First-principles data

compound & space group & system & method & result \\
\hline
hexagonal Y$_2$O$_3$ & P$\bar{3}$m1 & $\mathrm{Ta_{Y}}$ center, sublattice concentration 1/18 & r2SCAN & cell parameter a 3.643 Å; unit-cell edge length c 5.859 Å; average of the 7 shortest interatomic distances from the doping site 2.401 Å; atomic volume change ΔΩ/Ω$_0$ -0.479 % \\
MnGa & R$\bar{3}$m & $\mathrm{Ge_{Ga}}$ center (site 1 of 3), sublattice concentration 1/13 & r2SCAN & cell parameter a 12.64 Å; unit-cell edge length c 7.935 Å; average of the 12 shortest interatomic distances from the doping site 2.614 Å; atomic volume change ΔΩ/Ω$_0$ -1.056 % \\